First-principles data

The reaction O-TaCl4* + AlEt3 → O-TaEtCl3* + AlEt2Cl (ligand swap with a co-reactant; following O-H* + TaCl5 → O-TaCl4* + HCl; the grafted Ta is bonded to one O and one OH of the surface) on α-cristobalite SiO₂(101) terminated by 4.9 non-geminal single silanol groups per nm² (1.63 nm² simulation cell) was studied in transition-state theory on HSE06-D3(BJ)//r2SCAN+rVV10 (remark: not checked against measurements; a lower path may exist; the products lie above the transition state), where its log₁₀ of the first-order rate constant for reaction from the adsorbed state, in s⁻¹, at 100 °C equals 7.6, its log₁₀ of the first-order rate constant for reaction from the adsorbed state, in s⁻¹, at 200 °C equals 8.6, its log₁₀ of the first-order rate constant for reaction from the adsorbed state, in s⁻¹, at 300 °C equals 9.3 and its log₁₀ of the first-order rate constant for reaction from the adsorbed state, in s⁻¹, at 400 °C equals 9.7.
Within transition-state theory on rev-vdW-DF2//r2SCAN+rVV10, the reaction ZnEt* → Zn* + Et* (further dissociation; following ZnEt2 → ZnEt* + Et*; the grafted Zn is bonded to three Al of the surface) on pristine Al(111) surface (1.10 nm² simulation cell) (remark: not checked against measurements) is found to have a base-10 logarithm of the barrier-crossing rate constant in s⁻¹ at 100 °C of 4.4, a base-10 logarithm of the barrier-crossing rate constant in s⁻¹ at 200 °C of 6.1, a base-10 logarithm of the barrier-crossing rate constant in s⁻¹ at 300 °C of 7.2 and a base-10 logarithm of the barrier-crossing rate constant in s⁻¹ at 400 °C of 7.9.
The reaction AlMe3 → AlMe2* + Me* (dissociative adsorption) on uncovered monoclinic WO₃(001) (1.08 nm² simulation cell) was studied in transition-state theory on HSE06-D3(BJ)//r2SCAN+rVV10 (remark: r2SCAN+rVV10 missed its lab check on barriers; charge probably enters the slab's conduction band, so it's sensitive to the k-mesh and method), where its log₁₀ of the first-order rate constant for reaction from the adsorbed state, in s⁻¹, at 100 °C equals 0.6, its log₁₀ of the first-order rate constant for reaction from the adsorbed state, in s⁻¹, at 200 °C equals 2.9, its log₁₀ of the first-order rate constant for reaction from the adsorbed state, in s⁻¹, at 300 °C equals 4.3 and its log₁₀ of the first-order rate constant for reaction from the adsorbed state, in s⁻¹, at 400 °C equals 5.3.
Within transition-state theory on HSE06-D3(BJ)//r2SCAN+rVV10, the reaction O-H* + O-La(C5H5)2* → (O)2La(C5H5)* + CpH (later ligand exchange; following O-H* + LaCp3 → O-La(C5H5)2* + CpH; the grafted La is bonded to one O and two OH of the surface) on hydroxylated hexagonal La₂O₃(0001) surface with 10.0 OH/nm² (1.20 nm² simulation cell) (remark: r2SCAN+rVV10 missed its lab check on barriers; the products lie above the transition state) is found to have a base-10 logarithm of the barrier-crossing rate constant in s⁻¹ at 100 °C of -1.7, a base-10 logarithm of the barrier-crossing rate constant in s⁻¹ at 200 °C of 1.3, a base-10 logarithm of the barrier-crossing rate constant in s⁻¹ at 300 °C of 3.3 and a base-10 logarithm of the barrier-crossing rate constant in s⁻¹ at 400 °C of 4.7.
Within transition-state theory on HSE06-D3(BJ)//r2SCAN+rVV10, the reaction CH3* → CH2* + H* (decomposition of an adsorbed fragment; the group's H moves to a surface P atom that is three or more bonds from its site, and its C atom bonds to a surface Ga atom that is two bonds from its site) at two bonded surface atoms (Ga-CH3 and P-H) on (110) face of GaP, otherwise bare (computational cell spanning 1.25 nm^2) (remark: r2SCAN+rVV10 missed its lab check on barriers) is found to have a common logarithm of the barrier-crossing rate coefficient in s⁻¹ at 400 °C of -10.0, a common logarithm of the barrier-crossing rate coefficient in s⁻¹ at 550 °C of -5.9 and a common logarithm of the barrier-crossing rate coefficient in s⁻¹ at 700 °C of -3.1.
Within transition-state theory on HSE06-D3(BJ)//r2SCAN+rVV10 with a ωB97M-V cluster correction, the reaction N-H* + SiHMe3 → N-SiMe3* + H2 (first ligand exchange) on NH₂/NH-terminated β-Si₃N₄(0001) (6.0 and 6.0 nm⁻², respectively) (computational cell spanning 1.50 nm^2) (remark: r2SCAN+rVV10 missed its lab check on barriers) is found to have a log10 of the first-order rate constant in s⁻¹ for barrier crossing from the adsorbed state at 300 °C of -3.8 and a log10 of the first-order rate constant in s⁻¹ for barrier crossing from the adsorbed state at 400 °C of -1.6.
The etch step *TaOCl2 + *Cl → TaOCl3(g) (the Ta is an adatom, and takes Cl from the terrace) on Ta(110) with 0.8×10¹⁴ cm⁻² Cl adsorbed on the terrace (in-plane supercell area: 1.23 nm2) was studied in transition-state theory on rev-vdW-DF2//r2SCAN+rVV10 (remark: not checked against measurements; a higher saddle may lie on the way; the products lie above the transition state), where its log10 of the first-order rate constant k (s⁻¹) for crossing the barrier at 25 °C equals 2.4, its log10 of the first-order rate constant k (s⁻¹) for crossing the barrier at 250 °C equals 6.9 and its log10 of the first-order rate constant k (s⁻¹) for crossing the barrier at 600 °C equals 9.2.
The reaction Ge2H6(g) + H* → GeH3* + GeH4(g) (exchange with a surface group; the molecule's Ge atom gives one of its own H atoms to the leaving group, and takes the surface's) at a surface Si atom that is rebonded to a step on H-covered Si(001)-2×1 with rebonded SB steps (4.73 nm² simulation cell) was studied in transition-state theory on ωB97M-V//r2SCAN+rVV10 (remark: not checked against measurements), where its log₁₀ of the first-order rate constant for reaction from the adsorbed state, in s⁻¹, at 800 °C equals 5.7 and its log₁₀ of the first-order rate constant for reaction from the adsorbed state, in s⁻¹, at 1000 °C equals 6.9.